DFT results

crystal; method; remark; result; experiment
orthorhombic TiSi(001) deposited on thortveitite-type In2Si2O7(110); r2SCAN+rVV10 with HSE06 band edges; this method failed a lab check: a barrier's change between two metals on one substrate; "Schottky barrier height for electrons 0.544 eV; Schottky barrier height for holes 4.23 eV"; -
MAX-phase Ti2GaN(0001) deposited on hexagonal BN(0001); r2SCAN+rVV10 with HSE06 band edges; this method failed a lab check: a barrier's change between two metals on one substrate; "Schottky barrier height for electrons 2.08 eV; Schottky barrier height for holes 3.44 eV"; -
Fm-3m Au(100) on Fm-3m Li3Sb(100); r2SCAN+rVV10 with HSE06 band edges; this method failed a lab check: a barrier's change between two metals on one substrate; "Schottky barrier height for electrons 0.929 eV; Schottky barrier height for holes 0.0998 eV"; -
hexagonal Ti(0001) deposited on cubic SrO(100); r2SCAN+rVV10 with HSE06 band edges; this method failed a lab check: a barrier's change between two metals on one substrate; "Schottky barrier height for electrons 0.330 eV; Schottky barrier height for holes 4.44 eV"; -
Zr5Si3 contact on Ga2AsSb(110); r2SCAN with HSE06 band edges; "this method failed a lab check: a barrier's change between two contacts on one III–V crystal; this method failed a lab check: a barrier's change between two nitrides or other such compounds on Si or Ge"; "Schottky barrier height for electrons 0.141 eV; Schottky barrier height for holes 0.271 eV"; -
hexagonal Ti(0001) deposited on cubic C(110), coincidence cell 2; r2SCAN+rVV10 with HSE06 band edges; this method failed a lab check: a barrier's change between two metals on one substrate; "Schottky barrier height for electrons 4.43 eV; Schottky barrier height for holes 0.871 eV"; -
GdSi on InAlAs2(001); r2SCAN with HSE06 band edges; "this method failed a lab check: a barrier's change between two contacts on one III–V crystal; this method failed a lab check: a barrier's change between two nitrides or other such compounds on Si or Ge; 4f levels left out"; "Schottky barrier height for electrons 0.253 eV; Schottky barrier height for holes 1.11 eV"; -
Zr5Si3 contact on GaAs(110); r2SCAN with HSE06 band edges; "this method failed a lab check: a barrier's change between two contacts on one III–V crystal; this method failed a lab check: a barrier's change between two nitrides or other such compounds on Si or Ge"; "Schottky barrier height for electrons 0.423 eV; Schottky barrier height for holes 0.802 eV"; -
P4/mbm V3B2(100) on P42/mnm GeO2(110); r2SCAN+rVV10 with HSE06 band edges; this method failed a lab check: a barrier's change between two metals on one substrate; "Schottky barrier height for electrons 0.247 eV; Schottky barrier height for holes 3.50 eV"; -
α-Al(100) deposited on post-perovskite CaPtO3(011); r2SCAN+rVV10 with HSE06 band edges; this method failed a lab check: a barrier's change between two metals on one substrate; "Schottky barrier height for electrons 1.57 eV; Schottky barrier height for holes 1.54 eV"; -
body-centered tetragonal In(101) deposited on tetragonal AgAlS2(101); r2SCAN+rVV10 with HSE06 band edges; this method failed a lab check: a barrier's change between two metals on one substrate; "Schottky barrier height for electrons 1.56 eV; Schottky barrier height for holes 1.64 eV"; -
fcc Pt(110) deposited on cubic SrTiO3(110), coincidence cell 2; r2SCAN+rVV10 with HSE06 band edges; this method failed a lab check: a barrier's change between two metals on one substrate; "Schottky barrier height for electrons 0.868 eV; Schottky barrier height for holes 2.47 eV"; Pt on SrTiO3: Schottky barrier for electrons 0.1 eV (n-type, in hydrogen atmosphere)
Ni contact on ZnSe(001); r2SCAN with HSE06 band edges; "this method failed a lab check: a barrier's change between two contacts on one III–V crystal; this method failed a lab check: a barrier's change between two nitrides or other such compounds on Si or Ge"; "Schottky barrier height for electrons 1.39 eV; Schottky barrier height for holes 0.900 eV"; Ni on ZnSe: Schottky barrier for electrons 1.49 eV (Ni/Au contact, vapour-phase-grown ZnSe), Schottky barrier for holes 0.96 eV (film, barrier for hole injection from Ni)
fcc Pt(100) deposited on perovskite LaLuO3(100); r2SCAN+rVV10 with HSE06 band edges; this method failed a lab check: a barrier's change between two metals on one substrate; "Schottky barrier height for electrons 3.81 eV; Schottky barrier height for holes 2.75 eV"; -
Sb contact on SiGe(001); r2SCAN with HSE06 band edges; -; "Schottky barrier height for electrons 0.538 eV; Schottky barrier height for holes 0.497 eV"; -
Im-3m Fe(110) on P3121 GaPO4(10-10); r2SCAN+rVV10 with HSE06 band edges; this method failed a lab check: a barrier's change between two metals on one substrate; "Schottky barrier height for electrons 0.623 eV; Schottky barrier height for holes 6.09 eV"; -
rhombohedral MoB2(10-14) deposited on perovskite LaRhO3(001); r2SCAN+rVV10 with HSE06 band edges; this method failed a lab check: a barrier's change between two metals on one substrate; "Schottky barrier height for electrons 0.850 eV; Schottky barrier height for holes 1.30 eV"; -
Ta2O5(111)/TiN(001) interface; r2SCAN+rVV10 with HSE06 band edges; -; Schottky barrier height for electrons 0.773 eV; -
cubic Ir(100) deposited on orthorhombic Sb2S3(100); r2SCAN+rVV10 with HSE06 band edges; this method failed a lab check: a barrier's change between two metals on one substrate; "Schottky barrier height for electrons 0.979 eV; Schottky barrier height for holes 0.806 eV"; -
PtSi contact on Si(111); r2SCAN with HSE06 band edges; -; "Schottky barrier height for electrons 0.648 eV; Schottky barrier height for holes 0.471 eV"; PtSi on Si: Schottky barrier for electrons 0.85 eV (n-type), Schottky barrier for holes 0.25 eV (p-type, I-V)
cubic LuS(100) deposited on rock-salt MgO(100); r2SCAN+rVV10 with HSE06 band edges; this method failed a lab check: a barrier's change between two metals on one substrate; "Schottky barrier height for electrons 1.90 eV; Schottky barrier height for holes 4.79 eV"; -
AuCu3-type TmIn3(111) deposited on trigonal SrZn2P2(0001); r2SCAN+rVV10 with HSE06 band edges; "this method failed a lab check: a barrier's change between two metals on one substrate; 4f levels left out"; "Schottky barrier height for electrons 0.720 eV; Schottky barrier height for holes 0.726 eV"; -
Ru(0001)/ML GeS contact; r2SCAN+rVV10 with HSE06 band edges; "the sheet didn't stay whole; this method failed a lab check: a barrier's change between two contacts, against spectra"; "Schottky barrier height for electrons 0.790 eV; Schottky barrier height for holes 1.61 eV"; -
Tb contact on InAs(001); r2SCAN with HSE06 band edges; "this method failed a lab check: a barrier's change between two contacts on one III–V crystal; this method failed a lab check: a barrier's change between two nitrides or other such compounds on Si or Ge; 4f levels left out"; "Schottky barrier height for electrons -0.689 eV; Schottky barrier height for holes 0.938 eV"; -